Simulation summary

compound; case; method; strain energy E_s [meV/atom]; avg. in-plane σ_2D (tension > 0) [N/m]
AlSe; two-dimensional structure, under an in-plane biaxial strain of +2%; DFT (LDA); 6.743; 1.803